1. Ga5P3Sb2 [I-4m2]: PET-OMat-S (machine-learned potential) bulk modulus 59 GPa
2. InZnLuY [I4/mmm, no. 139]: PBEsol bulk modulus 70 GPa
3. FeY$_{2}$KO$_{6}$ [R$\bar{3}$, no. 148]: r2SCAN bulk modulus 72 GPa
4. Cd3HgSb4As4 [R3m]: r2SCAN bulk modulus 32 GPa
5. IrAgRb$_{2}$Cl$_{6}$ [I4/m, no. 87]: PBEsol bulk modulus 35 GPa
6. Rb2KTeH [P4/mmm]: PET-OMat-S (machine-learned potential) bulk modulus 14 GPa
7. Al$_{3}$Ga$_{2}$P$_{2}$As$_{3}$ [R3m, no. 160]: PBEsol bulk modulus 77 GPa
8. Nb$_{3}$Ta$_{5}$ [P4/mmm, no. 123]: PET-OMAD-S (machine-learned potential) bulk modulus 164 GPa
9. ScGaCs$_{2}$O$_{4}$ [P2/m, no. 10]: HSE06 bulk modulus 105 GPa
10. Zn$_{2}$MgSe$_{3}$ [Cmc2$_{1}$, no. 36]: SevenNet-l3i5 (machine-learned potential) bulk modulus 52 GPa
11. Mo$_{2}$TiTaP$_{4}$ [Pmm2, no. 25]: PET-OMAD-S (machine-learned potential) bulk modulus 192 GPa
12. YSc$_{5}$N$_{6}$ [Pmmm, no. 47]: r2SCAN bulk modulus 203 GPa
13. LiGePSe [R3m, no. 160]: PET-OMat-S (machine-learned potential) bulk modulus 38 GPa
14. SnCaK$_{2}$S$_{4}$ [P2/m, no. 10]: PET-OMat-S (machine-learned potential) bulk modulus 37 GPa
15. HfK$_{2}$BaSe$_{3}$S [P1, no. 1]: r2SCAN bulk modulus 23 GPa
16. Ca2MgNSb [P4/mmm]: LDA bulk modulus 74 GPa
17. Zr2AgZn [P4/mmm]: HSE12s bulk modulus 103 GPa
18. Y2IrPdC [P4/mmm]: HSE06 bulk modulus 129 GPa
19. Ru2TiMoSi4 [Pm]: PBEsol bulk modulus 207 GPa
20. MoV$_{2}$N$_{3}$ [R32, no. 155]: PET-OMAD-S (machine-learned potential) bulk modulus 326 GPa
21. Sb$_{2}$CrO$_{2}$Se$_{3}$ [I4/mmm, no. 139]: PBEsol bulk modulus 87 GPa
22. Ni$_{3}$MnS$_{4}$ [P$\bar{4}$3m, no. 215]: PBEsol bulk modulus 76 GPa
23. Lu$_{2}$N [R$\bar{3}$m, no. 166]: HSE06 bulk modulus 98 GPa
24. GaBP$_{2}$ [P$\bar{4}$m2, no. 115]: PBEsol bulk modulus 117 GPa